formula & space group & theory & lowest optical phonon frequency at Γ (imaginary shown as negative) [cm⁻¹] \\
\hline
CoIrNb & P6₃/mmc & r2SCAN & 111.4 \\